Formula, Case, Theory, Remark, net growth per cycle (GPC) of Ni at 100 °C [atoms/nm²]
three-step thermal ALD cycle Ni(Me-amd)2 → O2 → CH3OH depositing Ni on Ni(111), "doses: 10 Pa for 2 s then 100 Pa for 10 s then 100 Pa for 10 s, with 5 s purges, Me-amd: N,N'-dimethylacetamidinate", a mean-field microkinetic model on r²SCAN+rVV10//rev-vdW-DF2 (worse than guessing on published processes), "this model missed its lab check; the model has no sink for the precursor's carbon, so any that stays limits growth; saturation is unsure, as dense layers rebuild the surface; no growth of Ni, with solid NiO favoured; that may be false, as this functional puts deposition too far uphill", 0.00